Calculated properties

Ni4Cu2Zn3 in C2/m, no. 12 | r2SCAN | shortest Ni–Zn distance: 2.47 Å | shortest Ni–Cu distance: 2.48 Å
BaEr2S4 in Pnma, no. 62 | r2SCAN | shortest Er–S distance: 2.67 Å | shortest Ba–S distance: 3.18 Å